Simulation summary

Crystal	Space group	System	Functional	Remark	Result
reaction MoCp(CO)2(NO)* + H* → Mo(CO)2(NO)* + CpH* on Mo(110) precovered with 11.4 H per nm²	-	in-plane cell area 1.75 nm²	harmonic transition-state theory on RPBE//rev-vdW-DF2	an adsorbed state may be short-lived; only an estimate, as no saddle converged; may be too fast, as any rise to the separated fragments isn't counted	log10 of the site-normalized forward rate constant in s⁻¹ at unit coverages, 200 °C -36.4; log10 of the site-normalized forward rate constant in s⁻¹ at unit coverages, 300 °C -27.3; log10 of the site-normalized forward rate constant in s⁻¹ at unit coverages, 400 °C -20.9
unpassivated surface of amorphous InGaZnO4	-	etch step *ZnBr + HBr(g) → *ZnBr-Br + H (on 1 O) (HBr splitting its H-Br bond; once the site has reacted with 1 HBr), at a site with one Zn that starts bonded to O at 1.95, O at 2.03, O at 2.04 and Br at 2.41 Å, 1.16 nm² cell	transition-state theory on r2SCAN+rVV10	not checked against measurements; a barrierless path may exist; one patch of a glass that a learned potential made	decadic logarithm of the barrier-crossing frequency per vacant site in s⁻¹ from the gas at 1 Torr and 600 °C 4.3
a-SiO2 slab with 4.1 surface OH per nm²	-	reaction O-H* + Hf(OiPr)4 → O-Hf(OiPr)3* + iPrOH (Hf(OiPr)4 = tetraisopropoxohafnium), A = 1.45 nm² per cell	r2SCAN+rVV10	one patch of a glass that a learned potential made; the slab has a lower form	Bader charge on the reacting H atom in the transition state 0.63 e; Bader charge on the reacting Hf atom in the transition state 2.65 e
bimolecular gas-phase abstraction step H + SiCl(CH3)3 → SiCl(CH2)(CH3)2 + H2	-	-	ωB97X-D3(BJ)	-	r(C–H) of the reacting bond in the first reactant 1.10 angstrom; Mayer bond order in reactant 1 of the C–H bond involved in the reaction 0.93; q(C) at the reaction center of reactant 1 (Hirshfeld) -0.24 e
Rh-site vacancy at the Rh/Si-terminated surface of the MnP-type RhSi(010) slab	-	unreconstructed	PBEsol + transition-state theory with r2SCAN vibrations	the same calculation in r2SCAN missed its lab check on pure metals' adatoms; a lower path may exist	log10 of the defect diffusion coefficient in cm²/s at 300 °C perpendicular to [100] -25.2; log10(δD_s / cm³ s⁻¹) at 100 °C across [100], stoichiometric crystal -57.3; log10(δD_s / cm³ s⁻¹) at 300 °C across [100], stoichiometric crystal -39.9; log10(δD_s / cm³ s⁻¹) at 400 °C across [100], stoichiometric crystal -35.1
gaseous AuBr	-	name: gold monobromide	CCSD(T)//ωB97X-D3(BJ)	not checked against measurements; includes a large, rough spin-orbit shift	ionization energy without geometry relaxation 9.82 eV; adiabatic ionisation potential (AIP) 9.82 eV
Pbcn-phase Hf0.5Zr0.5O2 with Bi substituting 12.5% of the cations, compensated by O vacancies at 3.12% of O sites	-	zero stress, one Hf14Zr14Bi4O62 special quasirandom structure (SQS)	r2SCAN	not checked against measurements	shortest cell edge in the pseudocubic setting 5.004 angstrom; intermediate pseudocubic lattice parameter 5.255 angstrom; longest pseudocubic lattice parameter 5.726 angstrom
Mn at the (11-23)[1-100] symmetric tilt grain boundary in hcp Ru	-	substituting for Ru, 3.63 solute atoms per nm²	r2SCAN + Landauer transport	this method missed its lab check on pure metals' clean boundaries; what a magnetic solute adds depends strongly on the functional; may not be converged	increase in resistance-area product over the clean boundary -0.001 fΩ m²; areal resistance 0.649 fΩ m²; ⟨R⟩, average electron reflection probability 53.0 %; areal Landauer conductance 0.8174 ×10¹⁵ S/m²
CaSi	Cmcm, #63	vacancy-mediated Ca self-diffusion jump, migration path of 3.9 Å, initial-to-final site vector (0, 0, -1) in crystal coordinates	LAK + a wind-force scattering model	the same calculation in r2SCAN missed its lab check; the calculated sign isn't robust	electron-wind parameter K = ρZ_wind for I ∥ jump vector, counted negative when the wind drives the atom along the electron flow -10 μΩ cm
the gas-phase reaction Bi(tBu)3 → BiH(tBu)2 + Me2C=CH2	-	-	CCSD(T)//PBE0-D3(BJ)	not checked against measurements	ΔH_298K for the reaction 77.5 kJ/mol
Si–O hydrolysis (cluster: Si(OH)F2-OSiH3, model for: SiO2, reagent and solvent: water)	-	3 additional explicit water molecules, pure water, associative mechanism	r2SCAN-D4/SMD//B3LYP-D4	this method missed its lab check; in ωB97M-V/SMD it lies below a neighboring minimum, so is no barrier from that side	G_rel of the 2nd TS (H transfer, 25 °C, reference: reactants at infinite separation) 14.9 kJ/mol
2H-MoS2	P63/mmc, #194	point defect Ce_Mo	HSE06	a lower state may be missing; not checked against measurements	maximum stable charge state, q_max 0.00 e
Si(111), with one Cl on each top Si atom	-	recoil ejection of SiCl from the surface, kick 50° from the outward normal at a random open azimuth to the group SiCl as a whole, which has 3 Si-Si bonds to the surface and whose Si lies 2.06 Å below the highest atom, 1.15 nm² cell at 0 K, one trajectory after a recoil of 8.811 eV	r2SCAN molecular dynamics	-	out-of-plane translational kinetic energy of the SiCl group at time 17.11 fs 2.92 eV; out-of-plane translational kinetic energy of the SiCl group at time 34.51 fs 1.78 eV; out-of-plane translational kinetic energy of the SiCl group at time 60.19 fs 1.19 eV; out-of-plane translational kinetic energy of the SiCl group at time 85.96 fs 1.15 eV; out-of-plane translational kinetic energy of the SiCl group at time 114.43 fs 1.13 eV; out-of-plane translational kinetic energy of the SiCl group at time 142.21 fs 0.84 eV
a-HfO2 slab with 6.7 surface OH per nm²	-	reaction Ru(tmm)(CO)3 → Ru(tmm)(CO)2* + CO (Ru(tmm)(CO)3 = tricarbonyl(trimethylenemethane)ruthenium) at a full inhibitor layer of 3-hexyne (bound by hexyne + H* → C6H11*; 2.5 per nm²), less one molecule per cell,, A = 1.19 nm² per cell	r2SCAN+rVV10	one patch of a glass that a learned potential made	Bader charge on the reacting O atom in the transition state -1.29 e; Bader charge on the reacting Ru atom in the transition state 0.84 e; Bader charge on the reacting C atom in the transition state 1.17 e
NiAl	Pm-3m	Ag migration by the vacancy mechanism, on Ni's site, paired with a vacancy of Ni, rich limits set by the pure elements or spontaneous vacancies, ignoring other compounds	r2SCAN	this method missed its lab check; an upper bound; diffusion in real samples may be far faster	activation energy of diffusion with equilibrium vacancies, Ni-rich 3.76 eV; activation energy of diffusion with equilibrium vacancies, Al-rich 2.71 eV
AsH⁻ formation through loss of neutral CF3 in DEA to gaseous AsH(CF3)	-	-	r2SCAN-D4//ωB97X-D3(BJ)	not checked against measurements	thermochemical threshold at 0 K 1.34 eV